Computed values

r2SCAN gives CdZnGeSe4 (space group I-4) (+1.2% uniaxial strain along [100]) a static permittivity of 10.3.
PBEsol gives SrCaBi2O6 (space group R3) a static permittivity of 20.2.